DFT results

LaGa4Am3O12 (No. 6) by r2SCAN → formation enthalpy -2.7 eV per atom
LiTlPbCl6 (No. 163) by r2SCAN+rVV10 → formation enthalpy -1.4 eV per atom